Simulation summary

Compound & Symmetry & Theory & Sommerfeld constant γ from r2SCAN [mJ/(mol K²)] \\
\hline
In4SeS4 & I4/m, #87 & r²SCAN with the coupling to phonons & 6.53 \\
PaZr5N6 & C2/m & r²SCAN with the coupling to phonons & 19.34 \\